Simulation summary

Crystal  Case  Theory  Remark  Result
CHC(C)C(CH₃)CO on Ru(101̄5)  -  rev-vdW-DF2  -  net Bader charge on the adsorbate -1.25 e; work function change on adsorption (one adsorbate per 1.35 nm²) -0.15 eV; highest harmonic wavenumber of the adsorbate 3030 cm-1
NH adsorbed on Rh(211)  -  rev-vdW-DF2  -  net Bader charge on the adsorbate -0.52 e; work function change on adsorption (one adsorbate per 1.07 nm²) -0.26 eV; highest harmonic wavenumber of the adsorbate 3325 cm-1
Mo(cyclo[C(CH2)CHCHCHCHCH])(PhMe) adsorbed on Mo(110)  -  rev-vdW-DF2  -  net Bader charge on the adsorbate -2.55 e; work function change on adsorption (one adsorbate per 1.75 nm²) -1.16 eV; highest harmonic wavenumber of the adsorbate 3061 cm-1
AlCl3 adsorbed on hydroxylated α-Al2O3(0001), with 15.3 bridging OH per nm²  coverage 0.73 per nm², intact  r2SCAN+rVV10  -  net Bader charge on the adsorbate 0.04 e; vacuum level shift on adsorption 1.21 eV
Rh(cyclo[CCHCHCHCH])(C2H4)2 adsorbed on Al/Rh-terminated RhAl(110)  -  rev-vdW-DF2  -  net Bader charge on the adsorbate -1.46 e; work function change on adsorption (one adsorbate per 1.77 nm²) -0.49 eV; highest harmonic wavenumber of the adsorbate 3129 cm-1
SOCl2 adsorbed on bare CoSi2(111), ending in a Si-Co-Si trilayer  coverage 0.91 per nm², intact  r2SCAN+rVV10  at best metastable, as a reacted form is lower in r2SCAN+rVV10  net Bader charge on the adsorbate -0.35 e; work function change on adsorption 0.31 eV
HfCpNCl2 adsorbed on Hf/N-terminated HfN(100)  -  rev-vdW-DF2  the program warned about an electronic state  net Bader charge on the adsorbate -1.40 e; work function change on adsorption (one adsorbate per 1.03 nm²) 0.83 eV; highest harmonic wavenumber of the adsorbate 3159 cm-1
HNEt2 adsorbed on TiN(111), with a full layer of NH in the places of the next N  coverage 1.08 per nm², intact  r2SCAN+rVV10  an idealized termination  net Bader charge on the adsorbate -0.01 e; work function change on adsorption 0.28 eV